1. non-crystalline InGaZnO₄ formed by cooling at 3 kelvin per picosecond, O atom (bonded to 2 Ga and 1 Zn; 1.51 Å from the defect) at interstitial H (charge -1; as a hydroxyl; nearest metals Ga at 2.4 Å, Zn at 2.6 Å, Ga at 2.6 Å, In at 2.7 Å and In at 2.9 Å): LAK on r2SCAN geometries (remark: such values missed their lab check; a learned potential made the glass; metals trap two of the electrons, and in HSE06 such forms are almost never as stable as charge +1; includes a lasting rearrangement of the glass) nuclear quadrupole coupling constant C_Q of ¹⁷O 3.55 MHz
2. amorphous In-Ga-Zn oxide (In:Ga:Zn = 1:1:2), O atom (bonded to 1 Ga and 2 Zn at 1.80 to 1.94 Å), defect-free, quenched sample 1: r2SCAN with semicore states (remark: such values missed their lab check; a learned potential made the glass) nuclear quadrupole coupling constant C_Q of ¹⁷O 4.64 MHz
3. amorphous In-Ga-Zn-O (In:Ga:Zn = 2:1:1), O atom (bonded to 2 In and 1 Zn; 2.77 Å from the defect) at an O vacancy (charge 0; the missing O was bonded to 3 In and 1 Zn; nearest metals Zn at 1.8 Å, In at 1.9 Å, In at 2.1 Å, In at 2.2 Å and In at 3.6 Å): LAK on r2SCAN geometries (remark: such values missed their lab check; a learned potential made the glass; includes a lasting rearrangement of the glass; the sign means little, as η is near 1) nuclear quadrupole coupling constant C_Q of ¹⁷O -2.32 MHz
4. amorphous In-Zn mixed oxide with a molar In-to-Zn ratio of 1:3, O atom (bonded to 2 In and 2 Zn at 2.01 to 2.15 Å), defect-free, melt-quenched sample 4: r2SCAN with semicore states (remark: such values missed their lab check; a learned potential made the glass) nuclear quadrupole coupling constant C_Q of ¹⁷O -1.53 MHz